DFT results

- VNi8 [#139]: r²SCAN+rVV10 E_form -0.09 eV per atom
- Sc6AmO12 [#148]: r2SCAN E_form -3.47 eV per atom
- TmScF6 [#174]: r2SCAN E_form -4.35 eV per atom
- MgMn4BeAs4 [#115]: r2SCAN E_form -0.42 eV per atom
- LiTi2Si2 [#127]: r2SCAN E_form -0.50 eV per atom
- Rb2K2AuBi [#187]: r²SCAN+rVV10 E_form -0.38 eV per atom
- weissbergite (TlSbS2) [P-1]: r2SCAN E_form -0.42 eV per atom
- Ba2AuTl [#63]: r2SCAN E_form -0.48 eV per atom
- Pa2O3Cl4 [#12]: r²SCAN+rVV10 E_form -3.00 eV per atom
- KCuSiAs2 [#119]: r²SCAN+rVV10 E_form -0.26 eV per atom
- LaScAl2O6 [#15]: PBE E_form -3.28 eV per atom
- MnFe2Co [#225]: PBE E_form 0.08 eV per atom
- Sr4Ni3O9 [#174]: r2SCAN E_form -2.04 eV per atom
- KInS2 [#166]: r²SCAN+rVV10 E_form -1.15 eV per atom
- MnNbI4 [P2/m]: r²SCAN+U+rVV10 E_form -0.64 eV per atom
- Fe3CrO6 [#36]: r²SCAN+U E_form -1.81 eV per atom
- NaVAs [#129]: r2SCAN E_form -0.58 eV per atom
- Cs3LaF6 [#14]: PBE E_form -3.29 eV per atom
- vanadium dioxide [#205]: PBE E_form -2.11 eV per atom; vs experiment: V2O4 (P21/c): formation enthalpy -344 kcal/mol (298 K)
- LiCuS [#129]: HSEsol E_form -0.89 eV per atom
- Li12Cu5Al3 [#123], without spin polarization: PBE E_form -0.10 eV per atom
- K2AgAuO4 [Immm]: r2SCAN E_form -0.83 eV per atom
- Ta5B6 [#65]: r2SCAN E_form -0.85 eV per atom
- Mn2Fe6O11 [#12]: r²SCAN+rVV10 E_form -1.74 eV per atom
- Cs3P7 [#146]: r²SCAN+rVV10 E_form -0.48 eV per atom
- SrTaO2N [Ima2]: r2SCAN E_form -2.67 eV per atom
- NiScF6 [#148]: r²SCAN+U E_form -3.03 eV per atom
- holmium scandate [#8]: r2SCAN E_form -3.86 eV per atom
- lead hexafluorozirconate [#67]: PBE0 E_form -3.40 eV per atom
- CaRe2O8 [P-3m1]: optB86b-vdW E_form -2.13 eV per atom
- MnP2O7 [C2]: r²SCAN+U E_form -2.21 eV per atom
- K2Cu3FeS4 [#21]: r2SCAN E_form -0.81 eV per atom